formula  system  functional  remark  segregation energy from a substitutional site in bulk WSi2 (negative if bound) (most stable site) [eV]
substitutional Sn on Si sites at the (112)[1-10] symmetric tilt grain boundary of C11b-WSi2  0.82 nm² per solute atom  RPBE  not checked against measurements; the solute relaxes over 1 Å off that site  -1.00